Within PET-OMAD-S (machine-learned potential), TaAgCs2S4 (Fddd) (+3% uniaxial strain along [100]) is found to have an energy relative to the unstrained cell of 4.704 meV/atom and a uniaxial stress, positive in tension of 1.575 GPa.

Within PBE, TiPbO2Se (Pmm2) is found to have an electron effective mass of 0.21 m_e.

Within CHGNet 0.3.0 (machine-learned potential), VTaO4 (Cmmm) is found to have a volume of 12 Å³/atom.

Within LDA, ordered Mg0.4Zn0.6O (R3m) (at 1.5 GPa) is found to have a volume of 11 Å³/atom.